Calculated properties

cubic SiC (3C, F-43m) with 3.12% of the carbon atoms replaced by thallium (1.5×10²¹ cm⁻³), periodically repeated neutral dopants, lattice constants fixed at the undoped r2SCAN values, no SOC; HSE06 on r2SCAN geometries (remark: not checked against measurements); calculated mean energy of the lowest majority-spin Tl p level in the gap (above the valence band edge) 1.32 eV; calculated bottom of the lowest majority-spin Tl p level in the gap (above the valence band edge) 1.32 eV; calculated top of the lowest majority-spin Tl p level in the gap (above the valence band edge) 1.32 eV; filling of the lowest majority-spin Tl p level in the gap 100 %; share on Tl of the lowest majority-spin Tl p level in the gap 32 %